DFT results

Compound  Space group  Case  Method  Remark  Result
Ni7Cu3  C2/m  -  PET-OMat-S (machine-learned potential)  -  lowest zone-center optical phonon frequency (negative if imaginary) 114.5 cm^-1
CrB-type scandium monosilicide  -  (100) face, 9.9 Å film  PBEsol  -  near-Fermi-level density of states (DOS, window half-width ≈ 0.2 eV) 0.835 states/eV per atom
Ti₅Al  #65  -  r2SCAN  -  crystallographic density D_x 4.375 g/cm³; nearest-neighbor distance averaged over all atoms 2.868 Å; unit-cell edge length a 4.070 Å; b lattice parameter 12.26 Å; unit cell dimension c 4.053 Å; average distance between Ti and its 8 nearest neighbours 2.871 Å
Ge3Si2C3  Fmm2  neutral Ge-on-Si antisite, 64-atom cell  HSEsol  -  calculated largest eigenvalue gap in the neighborhood of the Fermi level 0.855 eV; calculated HOMO-LUMO gap 0.855 eV
HfRhNiSn  F-43m  (110) surface, 9.0 Å film  LDA  -  calculated VBM–CBM gap 0.00 eV
ScIn₂AlN₄  #166  V_In⁰ center, 32-atom cell  PBEsol  doubtful: the moment doesn't fit the electron count, so bands are partly filled on this k-mesh  calculated largest eigenvalue gap in the neighborhood of the Fermi level 1.757 eV; calculated HOMO-LUMO gap 0.000 eV
LaCuIn₃  #107  -  GAM  -  near-Fermi-level density of states (DOS, window half-width ≈ 0.2 eV) 0.348 states/eV per atom
Sr₅Ga₂Bi  #69  Si_Ga center, 1 in 8  r2SCAN  -  near-Fermi-level density of states (DOS, window half-width ≈ 0.4 eV) 0.750 states/eV per atom
U2Co3Si  P63/mmc  -  PBEsol  -  near-Fermi-level density of states (DOS, window half-width ≈ 0.4 eV) 1.571 states/eV per atom; spin polarization ratio near the Fermi energy 3.10 %; max. atomic spin moment m_s 0.111 Bohr magnetons
RbAg₃Te₂  #164  Te_Ag⁰ center, 36-atom cell  r2SCAN  -  average outward displacement of the defect's nearest neighbors 0.155 Å; maximum host-atom displacement Δr_max 0.447 Å
YAl₆  #125  Sr_Y center, 1 in 4  WC  -  near-Fermi-level density of states (DOS, window half-width ≈ 0.4 eV) 0.299 states/eV per atom
Ti₃Au₄Al  #139  (100) face, 11.0 Å film  PBEsol  -  work function Φ 4.24 eV
HfTa₅C₆  #12  V_C⁰ center (site 1 of 2), 36-atom cell  PBEsol  -  near-Fermi-level density of states (DOS, window half-width ≈ 0.4 eV) 0.301 states/eV per atom
Co₂AuTe₄  #141  Se_Te center, 1 in 16  HSE06  -  near-Fermi-level density of states (DOS, window half-width ≈ 0.4 eV) 0.257 states/eV per atom
Hf₃Ge₂  #127  Au_Ge center, 1 in 12  optB86b-vdW  -  near-Fermi-level density of states (DOS, window half-width ≈ 0.4 eV) 0.707 states/eV per atom
Ti₃Ni₂Si₄  #12  (001) face, 6.8 Å film  AM05  -  calculated VBM–CBM gap 0.00 eV